DFT results

Task: estimate the r²SCAN+rVV10 result for BeSi3B21As3 in P1, No. 1.
Answer: magnetization M 0.00 Bohr magnetons per atom

Q: What does r²SCAN+rVV10 give for SnGaNaP2 in P6_3mc, No. 186?
A: The magnetization M is 0.00 Bohr magnetons per atom.

Q: What does r2SCAN give for Ti2NbVW2Zn in I4mm?
A: The magnetization M is 0.00 Bohr magnetons per atom.

Q: What does r2SCAN give for WHo6O12 in R-3, No. 148 (remark: 4f moments left out)?
A: The magnetization M is 0.00 Bohr magnetons per atom.

Task: estimate the r2SCAN result for alpha-Zr5Si4.
Answer: magnetization M 0.00 Bohr magnetons per atom

Task: estimate the HSE06 result for I-copper tungsten selenide.
Answer: magnetization M 0.00 Bohr magnetons per atom

Q: What does r²SCAN+rVV10 give for NbKSe2 in Cm, No. 8?
A: The magnetization M is 0.00 Bohr magnetons per atom.

Q: What does HSE06 give for YPS in Pnma, No. 62?
A: The magnetization M is 0.00 Bohr magnetons per atom.

Task: estimate the r2SCAN result for ordered In0.5Ga0.5O in R-3m, No. 166.
Answer: magnetization M 0.00 Bohr magnetons per atom

Q: What does r2SCAN give for CaCoAl4As2 in R-3m?
A: The magnetization M is 0.00 Bohr magnetons per atom.

Q: What does SCAN give for Sc2RuAl in P4/mmm?
A: The magnetization M is 0.00 Bohr magnetons per atom.

Q: What does r2SCAN give for Ru2ScSb in Fm-3m, No. 225?
A: The magnetization M is 0.00 Bohr magnetons per atom.

Task: estimate the PBE0 result for SrCl2F4 in Fddd, No. 70.
Answer: magnetization M 0.00 Bohr magnetons per atom

Task: estimate the r²SCAN+rVV10 result for Sn2TeSe in P21/c.
Answer: magnetization M 0.00 Bohr magnetons per atom

Task: estimate the r2SCAN result for Sn17Ba2 in Fd-3m, No. 227.
Answer: magnetization M 0.00 Bohr magnetons per atom

Task: estimate the LAK result for Y3LiSe4 in I4/mmm, No. 139.
Answer: magnetization M 0.00 Bohr magnetons per atom

Task: estimate the r²SCAN+rVV10 result for Bi2O5Te in Aem2, No. 39.
Answer: magnetization M 0.00 Bohr magnetons per atom

Q: What does HSE06 give for LaMgAsO in P4/nmm?
A: The magnetization M is 0.00 Bohr magnetons per atom.

Q: What does r²SCAN+rVV10 give for GaAl4As5 in I-4?
A: The magnetization M is 0.00 Bohr magnetons per atom.

Task: estimate the r2SCAN result for Al4Cu in Cmmm, No. 65.
Answer: magnetization M 0.00 Bohr magnetons per atom

Task: estimate the rev-vdW-DF2 result for NaLa2BiSe2 in P-3m1.
Answer: magnetization M 0.00 Bohr magnetons per atom

Task: estimate the r2SCAN result for Re2Mo4PbSe2S6 in P-1, No. 2.
Answer: magnetization M 0.00 Bohr magnetons per atom

Q: What does r²SCANh give for Pb4La4Ti7O24 in P3?
A: The magnetization M is 0.00 Bohr magnetons per atom.

Task: estimate the r2SCAN result for LaScPd2Bi2 in R3m.
Answer: magnetization M 0.00 Bohr magnetons per atom

Task: estimate the r2SCAN result for Al4CuLu in I4/mmm, No. 139.
Answer: magnetization M 0.00 Bohr magnetons per atom

Task: estimate the r2SCAN result for W2Ta3B12 in Immm, No. 71.
Answer: magnetization M 0.00 Bohr magnetons per atom

Task: estimate the r2SCAN result for NiLaO3 in R-3c, No. 167.
Answer: magnetization M 0.20 Bohr magnetons per atom

Q: What does r2SCAN give for Cu7S3Cl4 in I-4m2, No. 119?
A: The magnetization M is 0.00 Bohr magnetons per atom.

Task: estimate the r2SCAN result for Zn3Ta3N in Fd-3m, No. 227.
Answer: magnetization M 0.00 Bohr magnetons per atom

Q: What does r²SCAN+rVV10 give for NbAgCs2Te4 in P-1, No. 2?
A: The magnetization M is 0.00 Bohr magnetons per atom.

Task: estimate the r²SCAN+U result for WIr2O6 in P-31m, No. 162.
Answer: magnetization M 0.00 Bohr magnetons per atom

Task: estimate the r2SCAN result for KBaTiNbO6 in R3m.
Answer: magnetization M 0.00 Bohr magnetons per atom